Q: What does DD-RSH-CAM give for Cu on Al's site in YAl3N4 in Cm (an ordered alloy, on the 2a site with 4 N neighbours at a mean 1.96 Å)?
A: The distance from the Cu atom to its nearest neighbour, N (charge -2) is 2.03 Å and the displacement of the Cu atom from the lattice site (charge -2) is 0.48 Å.

Q: What does r2SCAN meta-GGA give for Cu replacing B in c-boron nitride?
A: The distance from the Cu atom to its nearest neighbour, N (charge 0) is 1.78 Å and the displacement of the Cu atom from the lattice site (charge 0) is 0.07 Å.

Q: What does HSE06 hybrid DFT give for Cu in an interstitial position in Si2ON2 (disilicon dinitride oxide) in #36?
A: The distance from the Cu atom to its nearest neighbour, N (charge +1) is 2.17 Å and the distance from the Cu atom to its nearest neighbour, O (charge -1) is 2.13 Å.